Formula, Symmetry, Case, Method, Remark, Result
zinc-blende gallium arsenide, -, "rhodium in an interstitial position (Rh(i)), net spin 2 μB at charge +1 and 1 μB at charge 0", DD-r2SCAN, "from an extrapolated curve; such barriers missed their lab check, and real ones can be far lower", classical barrier for hole capture at charge state 0 (configuration-coordinate diagram) 0.39 eV
3C-silicon carbide, "F-43m, cubic", "substitutional cobalt on the silicon site (CoSi), net spin 3 μB at charge 0 and 4 μB at charge -1, in a metastable form at charge 0", HSE06, "the spin is unsure; such barriers missed their lab check, and real ones can be far lower", "classical electron trapping barrier from configuration-coordinate potential energy curves, defect charge 0 before capture 0.81 eV; Marcus barrier height for electron trapping at the defect with charge 0 0.90 eV; Marcus barrier for valence-band hole capture by the -1 charge state 0.39 eV"
cubic indium phosphide, "F-43m, cubic", "substitutional molybdenum on the indium site (MoIn), net spin 2 μB at charge +1 and 1 μB at charge 0", HSE06, "such barriers missed their lab check, and real ones can be far lower", "classical electron trapping barrier from configuration-coordinate potential energy curves, defect charge +1 before capture 0.11 eV; Marcus barrier height for electron trapping at the defect with charge +1 0.11 eV; Marcus barrier for valence-band hole capture by the 0 charge state 2.36 eV"
α-alumina, -, "fluorine-hydrogen pair (F(O)–H(i)), net spin 1 μB at charge +3 and 0 μB at charge +2, in a metastable form at charge +3", DD-r2SCAN, "the pair isn't bound at some charges; such barriers missed their lab check, and real ones can be far lower", classical barrier for hole capture at charge state +2 (configuration-coordinate diagram) 0.03 eV; Marcus barrier for valence-band hole capture by the +2 charge state 0.04 eV
HfZrO4 (HZO), "Pc, monoclinic", "substitutional carbon on the oxygen site (CO), on the O site with 1 Hf + 2 Zr neighbours at a mean 2.11 Å, net spin 1 μB at charge +1 and 0 μB at charge 0, in a metastable form at charge +1", r2SCAN, "one charge is never the lowest (negative U); such barriers missed their lab check, and real ones can be far lower", "classical electron trapping barrier from configuration-coordinate potential energy curves, defect charge +1 before capture 0.48 eV; Marcus barrier height for electron trapping at the defect with charge +1 0.34 eV"
bixbyite indium oxide, "Ia-3, cubic", "magnesium-vacancy pair (MgIn–VIn), on the In site with 6 O neighbours at a mean 2.18 Å and the In site with 6 O neighbours at a mean 2.19 Å, net spin 0 μB at charge -2 and 1 μB at charge -3, in a metastable form at charge -2", DD-r2SCAN, "one charge is never the lowest (negative U); a lower electronic state was found; the pair isn't bound at some charges; one vibration describes it poorly; such barriers missed their lab check, and real ones can be far lower", "classical electron trapping barrier from configuration-coordinate potential energy curves, defect charge -2 before capture 0.99 eV"
diamond cubic silicon, -, "tin-carbon pair (Sn(Si)–C(i)), net spin 1 μB at charge +1 and 0 μB at charge 0", HISS, "such barriers missed their lab check, and real ones can be far lower", "classical electron trapping barrier from configuration-coordinate potential energy curves, defect charge +1 before capture 1.19 eV; Marcus barrier height for electron trapping at the defect with charge +1 1.15 eV; classical barrier for hole capture at charge state 0 (configuration-coordinate diagram) 0.33 eV; Marcus barrier for valence-band hole capture by the 0 charge state 0.25 eV"
β-silicon nitride, -, "vacancy-hydrogen pair (V(Si)–H(i)), net spin 1 μB at charge -2 and 0 μB at charge -3", r2SCAN, "one charge is never the lowest (negative U); such barriers missed their lab check, and real ones can be far lower", "classical electron trapping barrier from configuration-coordinate potential energy curves, defect charge -2 before capture 1.85 eV; Marcus barrier for valence-band hole capture by the -3 charge state 0.70 eV"
rhombohedral perovskite lanthanum aluminate, -, "substitutional chromium on the aluminum site (CrAl), net spin 2 μB at charge +1 and 3 μB at charge 0", HSE06, "such barriers missed their lab check, and real ones can be far lower", "classical electron trapping barrier from configuration-coordinate potential energy curves, defect charge +1 before capture 2.28 eV; Marcus barrier height for electron trapping at the defect with charge +1 2.43 eV; classical barrier for hole capture at charge state 0 (configuration-coordinate diagram) 0.07 eV; Marcus barrier for valence-band hole capture by the 0 charge state 0.05 eV"
baddeleyite-type hafnium oxide, -, "nitrogen-tantalum pair (NO–TaHf), on the O site with 3 Hf neighbours at a mean 2.08 Å, net spin 1 μB at charge +3 and 0 μB at charge +2, in a metastable form at charge +3", DD-r2SCAN, "one charge is never the lowest (negative U); the pair isn't bound at some charges; the host also self-traps holes; such barriers missed their lab check, and real ones can be far lower", classical barrier for hole capture at charge state +2 (configuration-coordinate diagram) 0.04 eV; Marcus barrier for valence-band hole capture by the +2 charge state 0.03 eV
A-type lanthanum oxide, -, "substitutional nitrogen on the oxygen site (NO), net spin 0 μB at charge +1 and 1 μB at charge 0, in a metastable form at charge +1", DD-r2SCAN, "one charge is never the lowest (negative U); a lower electronic state was found; the carrier changes its orbital on the way; one vibration describes it poorly; from an extrapolated curve; such barriers missed their lab check, and real ones can be far lower", "classical electron trapping barrier from configuration-coordinate potential energy curves, defect charge +1 before capture 0.01 eV"
low quartz (silica), -, "carbon-lithium pair (C(O)–Li(i)), net spin 1 μB at charge 0 and 0 μB at charge -1", r2SCAN, "such barriers missed their lab check, and real ones can be far lower", "classical electron trapping barrier from configuration-coordinate potential energy curves, defect charge 0 before capture 0.73 eV; Marcus barrier height for electron trapping at the defect with charge 0 0.77 eV; Marcus barrier for valence-band hole capture by the -1 charge state 1.16 eV"
CuAu-type GaInAs2, -, "substitutional silver on the gallium site (AgGa), net spin 1 μB at charge -1 and 0 μB at charge -2", HISS, "such barriers missed their lab check, and real ones can be far lower", "classical electron trapping barrier from configuration-coordinate potential energy curves, defect charge -1 before capture 0.19 eV; Marcus barrier height for electron trapping at the defect with charge -1 0.21 eV; Marcus barrier for valence-band hole capture by the -2 charge state 0.49 eV"
orthorhombic Si2N2O (disilicon dinitride oxide), "Cmc21, orthorhombic", "substitutional fluorine on the oxygen site (FO), net spin 1 μB at charge 0 and 0 μB at charge -1, in a metastable form at charge 0", HSE06, "one charge is never the lowest (negative U); it has rearranged away from the named sites; one vibration describes it poorly; such barriers missed their lab check, and real ones can be far lower", "classical electron trapping barrier from configuration-coordinate potential energy curves, defect charge 0 before capture 0.06 eV; Marcus barrier height for electron trapping at the defect with charge 0 0.09 eV; Marcus barrier for valence-band hole capture by the -1 charge state 0.01 eV"
alpha-quartz GeO2, P3121, "S on O's site, net spin 0 μB at charge +2 and 1 μB at charge +1, in a metastable form at charge +2", HISS, "the same atoms are lower as another defect; a lower electronic state was found; one vibration describes it poorly; such barriers missed their lab check, and real ones can be far lower", classical barrier for hole capture at charge state +1 (configuration-coordinate diagram) 0.49 eV; Marcus barrier for valence-band hole capture by the +1 charge state 0.20 eV
zinc-blende GaP, F-43m, "Pt on Ga's site, net spin 1 μB at charge -2 and 0 μB at charge -3", r2SCAN, "such barriers missed their lab check, and real ones can be far lower", "classical electron trapping barrier from configuration-coordinate potential energy curves, defect charge -2 before capture 0.01 eV; Marcus barrier height for electron trapping at the defect with charge -2 0.01 eV"
anatase (titanium dioxide), -, "substitutional copper on the titanium site (CuTi), net spin 4 μB at charge +1 and 3 μB at charge 0", r2SCAN, "the same atoms are lower as another defect; the host also self-traps holes; from an extrapolated curve; such barriers missed their lab check, and real ones can be far lower", classical barrier for hole capture at charge state 0 (configuration-coordinate diagram) 0.12 eV; Marcus barrier for valence-band hole capture by the 0 charge state 0.13 eV
monoclinic gallium oxide, -, "aluminum-vacancy pair (AlGa–VO), on the Ga site with 6 O neighbours at a mean 2.00 Å and the O site with 4 Ga neighbours at a mean 2.01 Å, net spin 0 μB at charge +2 and 1 μB at charge +1, in a metastable form at charge +1", DD-r2SCAN, "one charge is never the lowest (negative U); it has rearranged away from the named sites; the pair isn't bound at some charges; from an extrapolated curve; such barriers missed their lab check, and real ones can be far lower", "classical electron trapping barrier from configuration-coordinate potential energy curves, defect charge +2 before capture 0.00 eV; Marcus barrier height for electron trapping at the defect with charge +2 0.01 eV"
germanium-I, -, "arsenic-carbon pair (AsGe–CGe), net spin 1 μB at charge 0 and 0 μB at charge -1", HISS, "the pair isn't bound at some charges; from an extrapolated curve; such barriers missed their lab check, and real ones can be far lower", classical barrier for hole capture at charge state -1 (configuration-coordinate diagram) 1.15 eV
monoclinic InGaZnO4 (IGZO), "P2/m, monoclinic", "gallium-tungsten pair (GaZn–WIn), with its cations ordered, on the In site with 6 O neighbours at a mean 2.19 Å, net spin 1 μB at charge +3 and 2 μB at charge +2", r2SCAN, "the pair isn't bound at some charges; such barriers missed their lab check, and real ones can be far lower", classical barrier for hole capture at charge state +2 (configuration-coordinate diagram) 0.14 eV
wurtzite ZnO, P63mc, "As on O's site, net spin 2 μB at charge +1 and 1 μB at charge 0", DD-r2SCAN, "the carrier changes its orbital on the way; from an extrapolated curve; such barriers missed their lab check, and real ones can be far lower", "classical electron trapping barrier from configuration-coordinate potential energy curves, defect charge +1 before capture 0.32 eV; classical barrier for hole capture at charge state 0 (configuration-coordinate diagram) 0.49 eV"
monoclinic zirconia, "P21/c, monoclinic", "carbon in an interstitial position (C(i)), net spin 0 μB at charge 0 and 1 μB at charge -1, in a metastable form at charge 0", r2SCAN, "one charge is never the lowest (negative U); such barriers missed their lab check, and real ones can be far lower", "classical electron trapping barrier from configuration-coordinate potential energy curves, defect charge 0 before capture 0.00 eV; Marcus barrier height for electron trapping at the defect with charge 0 0.00 eV"
zinc-blende aluminum arsenide, "F-43m, cubic", "substitutional titanium on the aluminum site (TiAl), net spin 0 μB at charge +1 and 1 μB at charge 0", HISS, "such barriers missed their lab check, and real ones can be far lower", classical barrier for hole capture at charge state 0 (configuration-coordinate diagram) 0.08 eV; Marcus barrier for valence-band hole capture by the 0 charge state 0.07 eV
tetragonal ZrSiO4 (zirconium silicate), "I41/amd, tetragonal", "substitutional lanthanum on the zirconium site (LaZr), net spin 1 μB at charge 0 and 0 μB at charge -1", DD-r2SCAN, "the carrier changes its orbital on the way; from an extrapolated curve; such barriers missed their lab check, and real ones can be far lower", classical barrier for hole capture at charge state -1 (configuration-coordinate diagram) 0.02 eV